Simulation summary

formula, space group, system, functional, remark, result
single Cu adatom on the Cu_0.75Cr_0.25 surface alloy on Cu(100) (alloyed in the top layer only), -, -, transition-state theory on RPBE with PBEsol's prefactor, "not checked against measurements; the added element's arrangement is assumed; the prefactor is assumed, and may be tenfold off", rate per path of the adatom exchange mechanism with a surface-layer atom at 25 °C 2.7 s⁻¹; rate per path of the adatom exchange mechanism with a surface-layer atom at 100 °C 760 s⁻¹; rate per path of the adatom exchange mechanism with a surface-layer atom at 250 °C 470000 s⁻¹; rate per path of the adatom exchange mechanism with a surface-layer atom at 400 °C 1.7e+07 s⁻¹
"Si:HfO2 in the antipolar Pbca phase, 6.25 cation% Si", -, "σ = 0, single SQS configuration, Hf30Si2O64", r²SCAN+rVV10, not checked against measurements, relative energy (polar Pca2_1 phase = 0) 11.7 meV per formula unit
Ni2 Sn1 Zr1, Fm-3m, -, PBEsol + Boltzmann transport with electron-phonon scattering, the same calculation in r2SCAN missed its lab check, "phonon contribution to the electrical resistivity at 295 K 56.5 μΩ·cm; phonon-limited electron mean free path at 295 K, calculated as ρλ divided by the phonon-limited resistivity 2.38 nm"
tetragonal (P42/nmc) Hf0.5Zr0.5O2 with Gd on 18.8% of the cation sites and compensating vacancies on 4.69% of the O sites, -, "stress-free, one quasi-random Hf13Zr13Gd6O61 cell", r²SCAN+rVV10, "the tetragonal cell is distorted, and is tetragonal only on average; nearer to cubic than to tetragonal", average Born effective charge of Gd 4.03 e; average Born effective charge of Hf 5.25 e; average Born effective charge of Zr 5.34 e; average Born effective charge of O -2.65 e
"free-standing ZrO2 slab (parent phase: tetragonal P42/nmc, orientation: (112), cation layers: 3)", -, "clean slab with symmetry constraints, indexed to a 3.6 × 3.6 × 5.2 Å bulk cell", r²SCAN on r²SCAN+rVV10 geometries, not checked against measurements, energy of the parent bulk crystal relative to the bulk monoclinic (P21/c) phase 79.8 meV per cation
the gas-phase reaction Si(CH3)3(OCH3) + C6H5OH → Si(CH3)3(OC6H5) + CH3OH, -, "second reactant: a molecular model of a phenolic hydroxyl; surface modeled: an oxidised carbon mask, or a resist", ωB97X-D3(BJ), -, entropy of reaction at 298 K and 1 bar -17.4 J/(mol K); ZPE correction to ΔH_rxn -0.9 kJ mol⁻¹
amorphous oxide with a metal composition of In:Ga:Zn = 3:1:2, -, "In atom (bonded to 6 O; 2.62 Å from the defect) at interstitial H (charge +1; as a hydroxyl; nearest metals Zn at 2.3 Å, Zn at 2.4 Å, In at 2.6 Å, In at 2.6 Å and In at 2.8 Å)", LAK on r²SCAN geometries, "such values missed their lab check, which had only other elements; a learned potential made the glass", ¹¹⁵In NMR quadrupolar coupling parameter C_Q 238 MHz
"(001) face of silicon (2×1 structure, rest of the surface covered with H)", -, "band of the antisymmetric Si-H stretch of SiH3 bonded to Si (2 modes per cell) at the reacting site after the step Si2H6(g) → Si2H5* + H* (at the two atoms of one dimer (bare Si and bare Si)), A_cell = 2.4 nm²", DFT-PBEsol, the product may have lower forms, avg. bond length (stretching bonds) 1.500 Å
pair of neutral Be and Zn atoms in vacuum, -, "lowest state found, referenced to the free atoms", scalar-relativistic CCSD(T), not checked against measurements, pair interaction energy at an interatomic distance of 1.4 Å 6.796 eV; pair interaction energy at an interatomic distance of 1.5 Å 5.040 eV; pair interaction energy at an interatomic distance of 1.6 Å 3.692 eV; pair interaction energy at an interatomic distance of 1.8 Å 1.879 eV; pair interaction energy at an interatomic distance of 2 Å 0.937 eV; pair interaction energy at an interatomic distance of 2.4 Å 0.176 eV
Ru(0001) surface with a 1/4 ML p(2×2) oxygen adlayer in hcp hollow sites, -, "Ta atom (bonded to 5 Cl, and to O of the surface) of intact adsorbed TaCl5, adsorbed at a surface density of 0.99 × 10¹⁴ per cm²", RPBE ΔSCF on r²SCAN+rVV10 geometries, not checked against measurements; less sure for a transition metal in a compound, Ta 4f7/2 BE shift from Ta with 5 bonded Cl neighbors in TaCl5 vapor (WF of the adsorbate-free surface added) -3.80 eV
t-phase Hf0.5Zr0.5O2 (P42/nmc) with 3.12% Be (cation-site basis) and 1.56% compensating O vacancies (O-site basis), -, "in-plane lattice fixed to the polar phase's (001) plane at -2% biaxial strain, most stable orientation of this phase, one Zr16Hf15BeO63 special quasirandom structure", DFT-r2SCAN, "not checked against measurements; the tetragonal cell is distorted, and is tetragonal only on average", mean high-frequency relative permittivity 4.84
uncovered TiN(100) compared with amorphous SiO2 having an OH density of 4.1 nm⁻², -, "initial uptake of tricarbonyl(trimethylenemethane)ruthenium after the inhibitor butanethiol (100 Pa; a full layer wherever it stays), at 10 Pa precursor", transition-state theory on optB88-vdW//r²SCAN+rVV10 (no better than guessing on published processes), "r2SCAN+rVV10 missed its lab check on sticking probabilities; first steps on ideal surfaces, not a film's selectivity; one patch of a glass that a learned potential made; the limits are for a further step that takes 1 s or no time; the reference surface relaxed to a lower form; the slab has a lower form; this approach missed its lab check on selectivity; uptake on TiN(100) may be too low", "lower bound of log10 of the TiN(100)-to-SiO2 uptake-rate ratio at 250 °C -47.2; lower bound of log10 of the TiN(100)-to-SiO2 uptake-rate ratio at 350 °C -39.7; upper estimate of the log10 relative uptake rate, TiN (100) versus SiO2, at 250 °C -45.0; upper estimate of the log10 relative uptake rate, TiN (100) versus SiO2, at 350 °C -35.8"
AsH3 adsorbed on bare RuAl(110), -, "coverage 1.00 per nm², intact", vdW-DF2, "at best metastable, as a reacted form is lower in r2SCAN+rVV10", "shortest interfacial As-Ru bond, adsorbate As to substrate Ru 2.55 Å"
CH3CHC(O)CHCHCHC adsorbed on the Ir(111) surface, -, -, rev-vdW-DF2, -, net QTAIM charge on the adsorbate -0.72 e; ΔΦ_ads at an area of 1.03 nm² per adsorbate -1.02 eV; highest harmonic vibrational frequency of the adsorbate 3054 cm-1
isolated Cu adatom on Ta(110) with 25% Al in the top layer, -, -, DFT-PBEsol, not checked against measurements; the added element's arrangement is assumed, "Ed (hopping, easiest direction) 0.508 eV"
pair of neutral In and Pt atoms in vacuum, -, "collision: head-on, energy: CM frame, electronic state: lowest found", scalar-relativistic Hartree-Fock, "not checked against measurements; lacks spin-orbit coupling, which matters here", distance of closest approach r0 at E = 1 eV 2.062 Å; distance of closest approach r0 at E = 3 eV 1.973 Å; distance of closest approach r0 at E = 10 eV 1.769 Å; distance of closest approach r0 at E = 30 eV 1.543 Å; distance of closest approach r0 at E = 100 eV 1.264 Å; distance of closest approach r0 at E = 300 eV 1.006 Å
reaction C2* → 2 C* on N-terminated ε-TaN(10-11), -, -, optB88-vdW//rev-vdW-DF2, not checked against measurements, "reaction energy relative to isolated adsorbed species, without coadsorbate interactions 1.01 eV"
a regular O atom near the interface of amorphous HfO2 on amorphous In2O3, -, "2.0 Å into the amorphous HfO2 from interface 1, total charge +1, reaction: O-H → H on another O, sought towards the channel's middle", r²SCAN + transition-state theory with a kT/h prefactor, one path at one site in one model; not checked against measurements, "log10 of the forward rate constant (s⁻¹) from the ZPE-corrected barrier at 125 °C 10.3; log10 of the forward rate constant (s⁻¹) from the ZPE-corrected barrier at 400 °C 11.6; log10 kr (s⁻¹, ZPE-corrected, T = 125 °C) -4.7; log10 kr (s⁻¹, ZPE-corrected, T = 400 °C) 2.7"
the reaction SiHI* → SiI* + H* on Ni-terminated δ-Ni2Si(100) (axes b < a < c), -, -, harmonic transition-state theory on optB88-vdW//rev-vdW-DF2, the same calculation in rev-vdW-DF2 missed its lab check on barriers, base-10 logarithm of the forward reaction rate constant in s⁻¹ at 200 °C 11.1; base-10 logarithm of the forward reaction rate constant in s⁻¹ at 300 °C 11.5; base-10 logarithm of the forward reaction rate constant in s⁻¹ at 400 °C 11.8
gaseous Mo(NtBu)(OH)⁺, -, "triplet, cation of: (tert-butylimido)(hydroxo)molybdenum", ωB97X-D3(BJ), -, internuclear separation R(Mo–N) 1.667 Å; internuclear separation R(Mo–O) 1.840 Å; N-Mo-O bond angle 115 deg
"amorphous SiO2 (OH/Si = 1/6, modeled as Si36O75H6)", -, "reaction Si-O + H2O → Si-OH + H-O of one molecule with one Si-O bond, for one representative 1.62 Å Si–O bond, attacked Si coordinated by 4 O, leaving O by 2 Si, Si–O–Si angle 142°", r²SCAN+rVV10, this method missed its lab check on reaction energies; the glass is a bond-switching model, "net reaction energy E_rxn (reference: molecule in vacuum and empty glass matrix, negative values favorable) 0.05 eV"
gaseous SrBr2, -, name: strontium dibromide, ωB97X-D3(BJ), -, Sr partial atomic charge (Hirshfeld) 0.91 e; Hirshfeld charge q(Br) per atom -0.45 e
the gas-phase reaction MoCpEt(CO)3 + H2 → MoCpH(CO)3 + C2H6, -, -, CCSD(T)//PBE0-D3(BJ), not checked against measurements, "reaction enthalpy change, ΔH_rxn (298 K) -86.2 kJ mol⁻¹"
TiO2 (rutile), -, "coherent (101) epilayer on WO2 substrate, SG P1, ideal rutile crystal axes", DFT-PBEsol, not checked against measurements, a-axis lattice constant 4.674 Å; unit-cell edge length b 4.890 Å; lattice constant c 2.907 Å; cell volume per formula unit 33.19 Å3; maximum angular distortion of the unit cell from 90° 2.7 deg
P in place of one Al atom in the top plane of the Al/Sc-terminated Al3Sc(111) surface, -, -, rev-vdW-DF2, this method missed its lab check on pure metals, "E_form(P_Al) with respect to PH3(g) − 3/2 H2(g) and solid Al -1.06 eV; seg. energy (ref. like site at depth 4.9 Å, negative favors this site) -0.67 eV"
pair of neutral Ar and Rh atoms in vacuum, -, "lowest-lying state found, unrestricted orbitals", scalar-relativistic MP2, unlike r2SCAN's, net unpaired electron count at an internuclear distance of 0.35 Å 1; net unpaired electron count at an internuclear distance of 3 Å 1
α-quartz SiO2, P3221, "interstitial N, net spin 1 μB at charge 0 and 0 μB at charge -1", DFT-r2SCAN, -, "generalized coordinate change ΔQ, charge states 0/-1 6.24 amu^½ Å; largest atom displacement on changing charge state, 0/-1 0.46 Å"
supported Sn_4 cluster on bare AlN(10-10), -, lowest-energy structure lying parallel to the surface, r²SCAN+rVV10, -, "smallest Sn-Sn separation within the cluster 2.96 Å; minimum distance to surface N atoms 2.25 Å; overall charge state of the cluster from Bader charge analysis 0.20 e; Σm_Hirshfeld over the cluster atoms (spin only) 0.0 Bohr magnetons; E_adh (vs. isolated cluster at its as-adsorbed geometry, positive if bound) 8.03 eV"
single Ru-for-Nb substitution 1.2 Å under the terminating Si plane of NbSi2(10-12), -, -, r²SCAN+rVV10 on rescaled rev-vdW-DF2 geometries, the same calculation in rev-vdW-DF2 missed its lab check on pure metals, "E_f(Ru_Nb) with respect to solid Ru and Nb 0.16 eV; seg. energy (ref. like site at depth 4.1 Å, negative favors this site) -0.61 eV"
gas-phase WCl6 + Al(CH3)3 ligand-exchange product complex before dissociation into W(CH3)Cl5 and Al(CH3)2Cl, -, calculated as a singlet, ωB97X-D3(BJ), -, "entropy with respect to the infinitely separated reactants (298 K, 1 bar) -160.9 J/(mol K); tungsten–hydrogen interatomic distance for the additional bond joining the reactants 2.43 Å; W–H Mayer BO (additional inter-reactant bond) 0.12; chlorine–aluminum interatomic distance for the additional bond joining the reactants 2.46 Å; Cl–Al Mayer BO (additional inter-reactant bond) 0.41; q_Hirshfeld (first reactant fragment) 0.01 e"
reaction ZnCl2(NH3)(g) + e⁻ → ZnCl(NH3)⁺(g) + Cl(g) + 2e⁻, -, -, CCSD(T)//ωB97X-D3(BJ), not checked against measurements, thermochemical threshold at 0 K 10.73 eV
the gas-phase protolysis Cu(acac)2 + HI → Cu(acac)I + Hacac, -, "Hacac: acetylacetone (enol), acac: acetylacetonate", transition-state theory with Eckart tunneling on r²SCAN-D4//ωB97X-D3(BJ), "the same calculation in ωB97M-V missed its lab check on rates; overstated, as the saddle lies below the reactants", common logarithm of the high-pressure limiting rate coefficient in cm³ molecule⁻¹ s⁻¹ at 100 °C -12.8; common logarithm of the high-pressure limiting rate coefficient in cm³ molecule⁻¹ s⁻¹ at 200 °C -13.0; common logarithm of the high-pressure limiting rate coefficient in cm³ molecule⁻¹ s⁻¹ at 300 °C -13.1; common logarithm of the high-pressure limiting rate coefficient in cm³ molecule⁻¹ s⁻¹ at 400 °C -13.2